Computed values

formula; symmetry; case; theory; remark; result
ZnMo2O4; Ima2; -; DFT-r2SCAN; -; magnetic moment 0.00 μB/atom
ordered Zr0.75Ti0.25O2; I-42m; Bi-on-Ti substitution; r2SCAN, against HSE06's band edges; -; "position of the defect's donor level below E_CBM 2.73 eV; acceptor ionization energy 2.40 eV; ionization energy of the deepest defect level, measured from the nearer band edge 2.40 eV; defect emission peak energy 1.64 eV; classical capture barrier height in the configuration coordinate diagram 0.65 eV"
Sr3Rh2Sn7; Cmmm; (111) surface; DFT-r2SCAN; -; electron work function 3.82 eV
PtTe; R-3m; -; r2SCAN+D4; -; "ionisation energy of a free-standing layer 4.72 eV; vacuum potential step across an isolated monolayer 0.00 eV; calculated bandgap difference ΔEg (isolated layer minus bulk crystal) 0.00 eV; net magnetic moment per unit area of a freestanding monolayer 0 μB per nm²"
BaMg4Si3; P4/mmm; (101) surface; DFT-PBEsol; -; surface energy 0.82 J/m²
ScAsTe; P4/nmm; -; r2SCAN+rVV10, harmonic; -; "frequency of the lowest-lying optic mode at the Brillouin-zone centre (r²SCAN, imaginary taken as negative) 72 cm-1; highest zone-centre mode frequency from r²SCAN, neglecting LO–TO splitting 225 cm-1; lowest wavenumber of the cell-doubling phonons calculated with r2SCAN (negative if imaginary) 44 cm-1; r2SCAN most negative phonon frequency (0 if no imaginary modes) 0 cm-1; highest phonon frequency calculated with r2SCAN 240 cm-1; avg. phonon freq. (DFT, r2SCAN) 146 cm-1"
Sb3TeSe2; P-3m1; -; r2SCAN+D4; -; E_f -0.19 eV/atom
BiMg2O2(AsO4); Cmcm; -; DFT-r2SCAN; -; average volume per atom 13.0 Å³/atom
YbV4O8; P21/c; -; DFT-r2SCAN; -; calculated E_gap 0.00 eV
Mg24Ni7CoO32; Pm-3m; -; r2SCAN+U; -; "largest atomic magnetic moment 2.56 Bohr magnetons; μ0M 0.02 T; energy change from FM to the most stable non-FM ordering -134 meV per magnetic atom"
CaLaSn2; Amm2; -; DFT-r2SCAN; -; average volume per atom 31.2 Å³/atom
Sc8Co2Ru; C2/m; -; r2SCAN+rVV10; -; bulk elastic modulus 88 GPa
TbNi4Cu; Cmmm; H at an interstitial site; DFT-r2SCAN; 4f moments left out; "interstitial hydrogen binding energy 0.14 eV; volume occupied by a single inserted H atom 2.7 Å^3; net cell magnetic moment change ΔM for one added H atom -0.66 Bohr magnetons"
YZrRu2; P4/mmm; -; DFT-PBEsol; -; average volume per atom 17.9 Å³/atom
A15 V3Si; Pm-3n; -; r2SCAN+rVV10; -; "particle elongation (Gibbs–Wulff construction) 1; flatness of the Wulff construction 1; area fraction of the dominant facet family in the Wulff shape 51 %; mean specific surface energy of the Wulff polyhedron 2.80 J/m²; energy of formation for a particle 5 nanometres in size -0.248 eV/atom; Wulff crystal sphericity 0.98"
α-SrSiO3; C2/c; interstitial H; derived from HSE06, and from the study of a defect (r2SCAN, against HSE06's band edges); -; E_form(H⁺) at the H donor level 2.17 eV
LiCaZn2Ge2; P-3m1; -; DFT-r2SCAN; -; magnetic moment 0.00 μB/atom
HgC4N2H14Cl4; P21/c; (001) surface; band alignment in G0W0 (on r2SCAN's bands); -; "G0W0 ionization potential 8.10 eV; E_vac − E_CBM (G0W0, most stable face) 3.65 eV"
ordered CdGe0.875Si0.125P2; I-4; spin polarisation off; r2SCANh; -; crystallographic density Dx 4.52 g/cm³
Ti6AuZn; Pm-3; -; DFT-r2SCAN; -; "G-modulus 68 GPa; Young's modulus 174 GPa"
Bi15Sc16RuS48; R3; -; DFT-r2SCAN; -; bulk elastic modulus 67 GPa
double perovskite Sr2YOsO6; -; -; DFT-r2SCAN; -; magnetic moment 0.00 μB/atom
IrCuB; Fdd2; (101) surface; DFT-r2SCAN; -; surface energy 1.85 J/m²
La6TeO12; R-3; -; DFT-r2SCAN; -; "G-modulus 54 GPa; Young's modulus 143 GPa"
KPd5Sb3; Cmcm; neutral Sb-site vacancy; DFT-r2SCAN; -; vacancy-induced Δμ_tot 0.00 Bohr magnetons
MgCr2F12; P-1; -; r2SCAN+rVV10; -; "crystallographic density Dx 3.35 g/cm³; energy above the lowest-energy combination of other phases -3 meV atom⁻¹; atomization energy per atom 4.06 eV/atom"
Na2MgTe2; Ibam; -; the study of doping limits (r2SCAN, against HSE06's band edges); -; n-type Fermi-level limit below EC 0.337 eV
K8Pb3SnCl16; C2/m; -; DFT-r2SCAN; -; ε∞ (r2SCAN) 2.94
Ti2Ni2In; P42/mnm; -; DFT-r2SCAN; -; "crystallographic density Dx 7.40 g/cm³; energy above the lowest-energy combination of other phases -68 meV atom⁻¹; atomization energy per atom 4.66 eV/atom; Fermi-level density of states 0.63 per eV per atom"
SrEu2Zn; P4/mmm; -; r2SCAN+rVV10; -; "largest atomic magnetic moment 6.95 Bohr magnetons; μ0M 0.00 T; absolute spin polarisation at the Fermi level 0.00 %; energy change from FM to the most stable non-FM ordering -45 meV per magnetic atom"
SnB2O3F2; P31m; -; DFT-r2SCAN; -; "G-modulus 52 GPa; Young's modulus 122 GPa"
K2V3O8; P4bm; (001) surface; r2SCAN+U; may be polar; surface energy 0.41 J/m²